DFT results

Nb₅C₄N (No. 166) | DFT-PBEsol | bulk modulus B0 320 GPa
LiYbSe2 (R-3m), on the lattice of LiYbS2 | DFT-PBEsol | bulk modulus B0 85 GPa
RuBi₂ (No. 225) | PET-OMat-S (machine-learned potential) | bulk modulus B0 85 GPa
Fe2CuCo2NiGa2 (P-4m2) | DFT-PBEsol | bulk modulus B0 189 GPa
CsSnH (P21/m) | PET-OMat-S (machine-learned potential) | bulk modulus B0 10 GPa
NiIr2Cu3 (Pmmm) | DFT-HSE06 | bulk modulus B0 206 GPa
Y₃P₂ (No. 166) | DFT-PBEsol | bulk modulus B0 62 GPa
PtCu5Al4 (P3m1) | SevenNet-l3i5 (machine-learned potential) | bulk modulus B0 126 GPa
Au₂In₂Te₃S (No. 5) | PET-OMAD-S (machine-learned potential) | bulk modulus B0 37 GPa
HfAg (P4/nmm) | DFT-PBEsol | bulk modulus B0 133 GPa
Mg₂CuAlSe₄ (No. 121) | DFT-PBEsol | bulk modulus B0 58 GPa
LaAu5 (P6/mmm) | DFT-PBEsol | bulk modulus B0 132 GPa
V₂WNb₂ (No. 166), in the unit cell of V₂WMn₂ | DFT-r2SCAN | bulk modulus B0 433 GPa
HfFeRhIn (No. 216) | DFT-r2SCAN | bulk modulus B0 188 GPa
Pb₅MgSe₆ (No. 12) | GFN1-xTB (tight binding) | bulk modulus B0 84 GPa
KInS (Cmcm) | PET-MAD-S 1.6 (machine-learned potential) | bulk modulus B0 31 GPa
Fe₇Pt₂Ni₅ (No. 123) | PET-OMat-S (machine-learned potential) | bulk modulus B0 160 GPa
Hg2GeTe4 (I-42m) | PET-OMAD-S (machine-learned potential) | bulk modulus B0 22 GPa
HfSc₂Zn₃ (No. 123) | DFT-HSE06 | bulk modulus B0 90 GPa
Rb4Mg2SnSi (Amm2), on the lattice of Cs4Mg2SnSi | DFT-r2SCAN | bulk modulus B0 8 GPa
ScPtCo₂ (No. 123) | DFT-r2SCAN | bulk modulus B0 156 GPa
Sc₄PdPt₂Ga (No. 166) | MACE-MPA-0 (machine-learned potential) | bulk modulus B0 108 GPa
ordered Ti₂In₀.₅Ga₀.₅ (No. 12) | SevenNet-0 (machine-learned potential) (remark: doubtful: it relaxed to a cell whose proportions differ from the given one's by over 8%) | bulk modulus B0 103 GPa
Ta₂Nb₇ (No. 12), at 2 GPa | DFT-r2SCAN | bulk modulus B0 188 GPa